Computed values

Within r2SCAN+U, a neutral iron vacancy (VFe) in monoclinic Fe$_2$O$_2$(TeO$_3$) (P2$_1$/c) (Wyckoff 4e, x = 0.18, y = 0.04, z = 0.09, iron-rich growth conditions) is found to have an energy of formation of 6.36 eV.
Within r2SCAN meta-GGA, a neutral indium vacancy (VIn) in trigonal Pd$_2$In$_3$ (P$\bar{3}$m1) (Wyckoff position 2d (1/3, 2/3, 0.64), In-rich conditions) is found to have an energy of formation of 1.67 eV.